Computed values

ωB97M-V without VV10//ωB97X-D3(BJ) run on gaseous Ge(tBu)Cl3, name: (tert-butyl)trichlorogermane (remark: not checked against measurements) finished: mean static electronic polarizability = 17.9 Å³
ωB97M-V without VV10//ωB97X-D3(BJ) run on gaseous AlCl(NH2)2, name: diamidochloroaluminium (remark: not checked against measurements) finished: mean static electronic polarizability = 8.32 Å³
ωB97M-V without VV10//ωB97X-D3(BJ) run on gaseous CrOF4, name: tetrafluorooxochromium (remark: not checked against measurements) finished: mean static electronic polarizability = 6.40 Å³
ωB97M-V without VV10//ωB97X-D3(BJ) run on gaseous CFBr2I, name: dibromofluoroiodomethane (remark: not checked against measurements) finished: mean static electronic polarizability = 13.6 Å³